Q: What does DFT (PBE) give for La3TiBi5 (space group P63/mcm)?
A: The density is 9.21 g/cm³, the energy above competing phases is -35 meV/atom, the cohesive energy is 4.20 eV/atom and the states at Fermi level is 0.34 per eV per atom.

Q: What does r2SCAN meta-GGA give for Na6MgS4 (space group P63mc)?
A: The density is 1.98 g/cm³, the energy above competing phases is -1 meV/atom and the cohesive energy is 3.17 eV/atom.

Q: What does r2SCAN+U give for Fe2V2O7 (space group P-1)?
A: The density is 4.83 g/cm³ and the energy above competing phases is 14 meV/atom.

Q: What does r2SCAN meta-GGA give for Li2MnO2 (space group Fdd2)?
A: The density is 3.32 g/cm³, the energy above competing phases is 48 meV/atom and the cohesive energy is 4.33 eV/atom.